DFT results

r2SCAN run on YZrGe (I4/mmm) finished: bulk modulus B = 80 GPa
PBEsol run on W₁₆PbBa₇O₄₈ (C2/m, no. 12) finished: bulk modulus B = 104 GPa
r2SCAN+U run on pseudobrookite-type trititanium pentoxide finished: bulk modulus B = 186 GPa
r2SCAN+rVV10 run on ZrRuH3 (Cmcm) finished: bulk modulus B = 163 GPa
r2SCAN run on Cu₇Li₃P₄ (C2/m, no. 12) finished: bulk modulus B = 92 GPa
r2SCAN+U run on pyroxmangite (MnSiO3) (P-1) finished: bulk modulus B = 99 GPa; vs experimental value: MnSiO3 (clinopyroxene P21/c): bulk modulus 102 GPa
r2SCAN+D4 run on gray arsenic finished: bulk modulus B = 40 GPa; vs experimental value: bulk modulus 63.1 GPa (298 K)
r2SCAN+rVV10 run on GaRhY₂ (Fm-3m, no. 225) finished: bulk modulus B = 95 GPa
PBEsol run on Hf2MoTl (P4/mmm) finished: bulk modulus B = 133 GPa
r2SCAN run on ZrP (Fm-3m) finished: bulk modulus B = 142 GPa
r2SCAN+rVV10 run on CsAlO₂ (cesium aluminate) (Fd-3m, no. 227) finished: bulk modulus B = 105 GPa
r2SCAN run on Mg₃Al₄Mo(HPO₄)₄(PO₄)₄·8H₂O (P1, no. 1) finished: bulk modulus B = 41 GPa
r2SCAN run on IrFeSrO₆ (P312, no. 149) finished: bulk modulus B = 108 GPa
r2SCAN run on OsGa₂₀Sc₁₁O₄₈ (P1, no. 1) finished: bulk modulus B = 173 GPa
r2SCAN+rVV10 run on Hg₃MgS₄ (I-42m, no. 121) finished: bulk modulus B = 61 GPa
r2SCAN+rVV10 run on Sc₃SbO (Pm-3m, no. 221) finished: bulk modulus B = 112 GPa